Computed values

According to DFT (PBE), the point defect Sn_{Al} in ordered Sc0.6Al0.4N [R-3m] (1 of 8 replaced) (remark: doubtful: it includes the strain energy of another functional's geometry) has a ΔE_sub of 4.2 eV. At the PBE+D4 level, the point defect S_{N} in Ga2NP [P-4m2] (1 of 8 replaced) (remark: doubtful: it includes the strain energy of another functional's geometry) shows a ΔE_sub of -1.1 eV. At the DFT (PBEsol) level, the point defect Ag_{Mg} in Sn2CdMgO6 [R3] (1 of 4 replaced) (remark: doubtful: it includes the strain energy of another functional's geometry) shows a ΔE_sub of 6.6 eV. At the PET-OMat-S (machine-learned potential) level, the point defect Ge_{In} (site 3 of 3) in AlGa2In3N6 [P3m1] (1 of 9 replaced) shows a ΔE_sub of -0.7 eV. According to r2SCAN+rVV10, the point defect C_{N} (site 2 of 6) in AlB5N6 [Cm] (1 of 18 replaced) (remark: doubtful: it includes the strain energy of another functional's geometry) has a ΔE_sub of 4.2 eV. According to r2SCAN+D3(BJ)+SOC, the point defect Br_{S} (site 2 of 3) in WNbS3Se [P3m1] (1 of 12 replaced) (remark: doubtful: it includes the strain energy of another functional's geometry) has a ΔE_sub of 0.8 eV. According to PET-MAD-S 1.6 (machine-learned potential), Nb substituting for Hf in Ti2HfCN2 [P3m1] (1 in 4) has a ΔE_sub of 1.1 eV. At the SevenNet-0 (machine-learned potential) level, the point defect Ge_{Al} in aluminum [I4/mmm] (1 of 36 replaced) shows a ΔE_sub of 0.2 eV. At the rVV10 level, the point defect Br_{S} in ZrHf2S2Se4 [Cm] (1 of 6 replaced) (remark: doubtful) shows a ΔE_sub of 0.1 eV. According to rVV10, Sb substituting for Ta in TaWO4 [P-6m2] (1 in 4) (remark: doubtful) has a ΔE_sub of 6.1 eV. At the RPBE level, the point defect Cd_{Na} in Pd3NaO4 [Pm-3n] (1 of 4 replaced) (remark: doubtful: it includes the strain energy of another functional's geometry) shows a ΔE_sub of 0.7 eV. At the DFT (PBE) level, P substituting for C (next to 1 Si and 3 Ti) in TiSiC2 [R3m] (1 in 14) (remark: doubtful: it includes the strain energy of another functional's geometry) shows a ΔE_sub of 0.8 eV. At the r2SCAN meta-GGA level, Ge substituting for Si (5-fold site) in LaIrSi3 [I4mm] (1 in 15) shows a ΔE_sub of 0.1 eV. At the SevenNet-0 (machine-learned potential) level, Bi substituting for Nb in Nb2CN [P-3m1] (under +2% of biaxial strain in the (0001) plane, 1 in 18) shows a ΔE_sub of 6.0 eV. At the DFT-LDA level, the point defect Te_{I} in Ta2Se8I [I422] (1 of 4 replaced) (remark: doubtful: it includes the strain energy of another functional's geometry) shows a ΔE_sub of 1.7 eV. At the DFT (PBE) level, the point defect Fe_{Zn} (site 2 of 2) in ordered Mg0.25Zn0.75O [Amm2] (1 of 12 replaced) shows a ΔE_sub of 1.2 eV. At the DFT-LDA level, the point defect Ga_{Al} in AlRh3 [P63/mmc] (1 of 6 replaced) shows a ΔE_sub of 0.7 eV. At the MACE-MPA-0 (machine-learned potential) level, the point defect Sn_{Al} (site 2 of 3) in Al3Ga4As7 [R3m] (1 of 9 replaced) shows a ΔE_sub of 1.1 eV. According to AM05, the point defect Sn_{Ga} (site 1 of 3) in ordered Ga1.5Al0.5O3 [R3] (1 of 12 replaced) (remark: doubtful: it includes the strain energy of another functional's geometry) has a ΔE_sub of 2.8 eV. At the SevenNet-l3i5+D3(BJ) (machine-learned potential) level, the point defect Sb_{Bi} in lithium bismuthide [P63/mmc] (1 of 6 replaced) shows a ΔE_sub of -0.4 eV. According to r2SCAN meta-GGA, Sb substituting for Sn in SnC7 [P-43m] (1 in 4) has a ΔE_sub of 1.4 eV. At the PBE+D3(BJ) level, N substituting for O (site 1 of 3) in ZnSe2O5 [Pbcn] (1 in 20) (remark: doubtful: it includes the strain energy of another functional's geometry) shows a ΔE_sub of 4.0 eV. At the DFT (PBEsol) level, the point defect B_{C} in TaScC2 [R-3m] (1 of 14 replaced) shows a ΔE_sub of 1.1 eV. According to DFT-LDA, the point defect As_{S} in MoSTe [P-3m1] (1 of 8 replaced) (remark: doubtful: it includes the strain energy of another functional's geometry) has a ΔE_sub of 1.6 eV.